With r2SCAN, we obtain for InGa2AlSb4 in R3m a density of 5.216 g/cm³, a mean distance to the nearest neighbour of 2.680 Å, a lattice constant a of 4.420 Å, a lattice constant c of 43.36 Å and a mean distance from the Sb site to its 4 nearest neighbours of 2.709 Å.